Within LDA, Y2O2IBr [C2/m] (remark: doubtful: it includes the strain energy of another functional's geometry) is found to have a formation energy per atom of -3.22 eV/atom.
Within MACE-MPA-0 (machine-learned potential), In2CO [I-42d, No. 122] (remark: without LO-TO splitting) is found to have a highest phonon wavenumber at q = 0 (without LO–TO splitting) of 548 cm⁻¹.
Within r2SCAN, Pb6CdSe7 [I4/mmm] is found to have a volume per atom of 28.7 Å³/atom.
cobalt indium germanide (Co2InGe2) [P-3m1, No. 164] was studied in SevenNet-l3i5 (machine-learned potential) (remark: without LO-TO splitting), where its highest phonon wavenumber at q = 0 (without LO–TO splitting) equals 313 cm⁻¹.
Within PET-MAD-S 1.6 (machine-learned potential), the Au-Cu compound AuCu4 [I4/mmm, No. 139] is found to have a volume per atom of 12.7 Å³/atom.
indium aluminum gallium selenide (In2AlGaSe4) [C2, No. 5] (cell parameters taken from In2AlGaS4) was studied in HSE06, where its theoretical minimum direct energy gap equals 1.641 eV.
VNiSi [C2/m] was studied in r²SCAN+rVV10, where its DOS within ~0.2 eV of EF equals 0.690 states/eV per atom.
the Ir-Hg compound Ir2Hg5 [C2/m, No. 12] (cell parameters taken from Ir2Ag5) was studied in PET-OMAD-S (machine-learned potential), where its frequency of the lowest Γ-point optical mode (negative values denote imaginary frequencies) equals 67.44 cm⁻¹.
Ga3AlBP5 [Imm2] was studied in PBEsol (remark: doubtful), where its low-frequency dielectric constant equals 12.5.
SnSi4C3Ge2 [Cm, No. 8] was studied in HLE17, where its DOS within ~0.2 eV of EF equals 0.052 states/eV per atom.
NbSnS2Se2 [P-3m1, No. 164] was studied in LDA, where its formation energy per atom equals -0.67 eV/atom.
Within rVV10, Sc2Co3Ga [R-3m] (at 5 GPa) is found to have a volume per atom of 13.9 Å³/atom.
Within MS-PBEl, calcium lead selenide (CaPbSe2) [Cmmm, No. 65] is found to have a theoretical VBM–CBM gap of 0.79 eV.
Within PBEsol, K2Cd2SSe2 [C2/m, No. 12] is found to have a bulk modulus B of 21 GPa.
Within MACE-MPA-0+D3(BJ) (machine-learned potential), AlPSiS [P3m1, No. 156] is found to have a volume per atom of 20.7 Å³/atom.
Within r²SCAN+SOC, La2GaSi3 [Pmm2] is found to have a DOS within ~0.2 eV of EF of 0.538 states/eV per atom.